compound; space group; method; result
La2SiC; No. 122; r²SCAN; "volumetric mass density 5.54 g/cm^3; signed distance to the hull of all other phases (positive above) 30 meV/atom; cohesive energy of the solid 5.58 eV per atom; total DOS at the Fermi energy 0.42 per eV per atom"
ThZr2O6; No. 162; r²SCAN; "volumetric mass density 6.59 g/cm^3; signed distance to the hull of all other phases (positive above) 128 meV/atom; cohesive energy of the solid 7.58 eV per atom"
PbCu7W8O32; C2; HSE; "volumetric mass density 7.95 g/cm^3; signed distance to the hull of all other phases (positive above) 42 meV/atom"
TiWMnCo3Ge3; No. 31; r²SCAN; "volumetric mass density 8.72 g/cm^3; signed distance to the hull of all other phases (positive above) 91 meV/atom; cohesive energy of the solid 4.88 eV per atom; total DOS at the Fermi energy 0.08 per eV per atom"